Relaxed structures from a DFT study of the aqueous cleavage of the Si-N bond of Si(OPO(OH)2)(OH)2-NHSiH3 (a cluster model of nitride in phosphoric acid) by two HF; 3 further explicit waters, its parts already together

They can include metastable forms and fragments. Learned potentials proposed many of the starting structures.

The reactants' complex (2 F, 16 H, 1 N, 9 O, 1 P and 2 Si atoms, singlet), relaxed in B3LYP-D4 in a continuum of water:
31
pbc="F F F"
O -0.11 -2.45 -0.939
P 1.025 -1.394 -0.707
O 1.942 -2.005 0.387
O 1.815 -1.042 -1.92
O 0.336 -0.109 -0.135
Si -0.922 0.551 0.724
O -2.316 -0.139 0.271
O -0.747 2.119 0.259
N -0.763 0.378 2.4
Si 0.432 1.05 3.468
F -1.591 -0.059 -3.799
F -2.161 -1.424 -2.022
O 0.84 -2.795 2.567
O 0.823 0.787 -3.405
O 0.663 2.867 -1.97
H 1.495 -2.309 1.258
H 0.765 1.645 -2.817
H -2.376 -0.573 -0.617
H -1.3 2.801 0.668
H -1.392 -0.312 2.817
H 1.348 1.87 2.642
H -0.186 1.9 4.516
H 1.198 -0.028 4.144
H -1.863 -0.683 -2.995
H -0.926 -2.114 -1.435
H -0.1 -2.549 2.56
H 1.212 -2.321 3.329
H -0.115 0.485 -3.594
H 1.253 0.051 -2.832
H 1.542 3.162 -1.683
H 0.176 2.638 -1.141

The products' complex (2 F, 16 H, 1 N, 9 O, 1 P and 2 Si atoms, singlet), relaxed in B3LYP-D4 in a continuum of water:
31
pbc="F F F"
O 0.931 -2.592 -1.389
P 0.27 -1.193 -1.296
O 1.217 -0.043 -1.192
O -0.573 -1.172 -2.639
O -0.715 -1.252 -0.088
Si -1.831 -0.18 0.622
O -1.248 1.232 1.303
O -3.438 -0.578 0.554
N 0.222 2.536 -0.686
Si -0.854 3.167 -2.029
F -1.613 -1.032 2.104
F -1.978 0.66 -0.86
O 1.744 -3.581 0.781
O 1.069 -1.735 2.607
O 2.236 0.426 1.351
H 0.114 -1.563 2.495
H -1.112 -0.366 -2.743
H -0.96 1.163 2.224
H -3.75 -1.111 1.299
H -0.325 2.24 0.157
H -2.123 3.579 -1.407
H -0.122 4.317 -2.594
H -0.997 2.08 -3.011
H 0.928 3.215 -0.376
H 2.71 -3.663 0.812
H 1.299 -2.998 -0.498
H 0.725 1.663 -0.97
H 1.506 -2.921 1.497
H 1.507 -0.938 2.218
H 3.204 0.38 1.332
H 1.953 0.261 0.423

An intermediate (2 F, 16 H, 1 N, 9 O, 1 P and 2 Si atoms, singlet), relaxed in B3LYP-D4 in a continuum of water:
31
pbc="F F F"
O -1.482 0.453 2.788
P -1.331 0.648 1.247
O -2.626 0.347 0.579
O -0.81 2.113 1.061
O -0.211 -0.302 0.711
Si 1.419 -0.559 0.408
O 1.98 -2.1 0.629
O 2.272 0.682 -0.306
N 0.928 -1.126 -1.395
Si 0.013 -2.682 -1.562
F 1.898 -0.072 1.978
F -0.815 0.768 -2.902
O -2.805 -0.128 -1.984
O 0.637 0.899 4.18
O 0.33 2.565 -1.194
H -3.6 0.318 -2.319
H 1.797 -1.198 -1.939
H 2.342 -2.294 1.507
H 2.787 1.223 0.313
H 0.401 -0.368 -1.858
H 1.006 -3.769 -1.644
H -0.762 -2.59 -2.817
H -0.884 -2.831 -0.403
H 0.798 1.844 4.33
H -0.142 2.031 -1.869
H -1.734 0.385 -2.512
H -2.771 0.053 -0.994
H 1.278 0.631 3.49
H -0.667 0.668 3.366
H -0.401 2.337 0.143
H 1.153 2.056 -1.033

The reactants' complex (2 F, 16 H, 1 N, 9 O, 1 P and 2 Si atoms, singlet), relaxed in B3LYP-D4 in a continuum of water:
31
pbc="F F F"
O -2.048 0.131 1.787
P -0.75 0.999 1.89
O -0.981 2.411 1.385
O -0.216 0.896 3.292
O 0.275 0.342 0.871
Si 1.479 -0.618 0.371
O 2.74 0.207 -0.161
O 1.848 -1.779 1.423
N 0.706 -1.476 -1.029
Si -0.386 -2.917 -0.664
F -0.358 2.94 -0.826
F 1.267 -0.894 3.899
O -3.079 -0.042 -0.565
O -0.878 0.561 -2.084
O 2.33 2.573 -1.177
H -0.649 2.704 0.204
H 1.427 -1.761 -1.71
H 2.608 1.119 -0.582
H 1.729 -1.598 2.385
H 0.137 -0.739 -1.536
H 0.516 -4.055 -0.422
H -1.22 -3.092 -1.866
H -1.167 -2.53 0.522
H -0.965 0.667 -3.043
H 0.621 -0.126 3.67
H -2.338 0.128 -1.197
H -3.387 -0.941 -0.758
H -0.66 1.453 -1.729
H -2.473 0.062 0.857
H 2.5 2.612 -2.131
H 1.37 2.762 -1.078

An intermediate (2 F, 16 H, 1 N, 9 O, 1 P and 2 Si atoms, singlet), relaxed in B3LYP-D4 in a continuum of water:
31
pbc="F F F"
O 0.563 2.317 -0.181
P -0.45 1.208 -0.355
O -1.383 1.599 -1.537
O -1.382 1.037 0.91
O 0.225 -0.144 -0.602
Si 0.819 -1.633 0.288
O -0.082 -1.117 1.635
O 2.379 -0.969 0.208
N 0.185 -2.602 -0.979
Si -0.64 -2.135 -2.424
F 0.244 4.734 -0.526
F 1.39 -2.994 1.151
O 1.395 0.796 3.224
O 2.636 1.439 1.082
O -3.753 0.612 -1.692
H -2.309 1.168 -1.576
H -1.104 0.221 1.416
H -0.191 -1.786 2.328
H 3.061 -1.548 0.584
H 0.336 -3.603 -0.869
H -1.951 -1.491 -2.166
H 0.147 -1.226 -3.295
H -0.898 -3.387 -3.184
H 0.347 3.762 -0.393
H 2.652 0.495 0.682
H 0.813 1.494 3.565
H 0.799 0.151 2.786
H 2.213 1.283 2.01
H 1.897 1.905 0.556
H -4.256 0.769 -0.876
H -3.705 -0.355 -1.774
